Calculated properties

ωB97X-D3(BJ) run on gaseous W(CO)5(NH3)⁺, doublet, cation of: amminepentacarbonyltungsten finished: highest Hirshfeld spin density on any one CO ligand = 0.14, Hirshfeld spin on the ammonia ligand = 0.03
ωB97X-D3(BJ) run on gaseous Ru(CO)3(tBu-dad)⁺, doublet, cation of: tricarbonyl(1,4-di-tert-butyl-1,4-diazabutadiene)ruthenium finished: highest Hirshfeld spin density on any one CO ligand = 0.07, Hirshfeld spin population on the 1,4-di-tert-butyl-1,4-diazabutadiene ligand = 0.20
ωB97X-D3(BJ) run on gaseous Ru(CO)3(tBu-dad)⁻, doublet, anion of: tricarbonyl(1,4-di-tert-butyl-1,4-diazabutadiene)ruthenium finished: highest Hirshfeld spin density on any one CO ligand = 0.04, Hirshfeld spin population on the 1,4-di-tert-butyl-1,4-diazabutadiene ligand = 0.89
ωB97X-D3(BJ) run on gaseous Co(CO)2(NO)(CNMe)⁺, doublet, cation of: dicarbonyl(methyl isocyanide)(nitrosyl)cobalt finished: highest Hirshfeld spin density on any one CO ligand = 0.02, Hirshfeld spin population on the nitrosyl ligand = -0.79, Hirshfeld spin population on the methyl isocyanide ligand = 0.04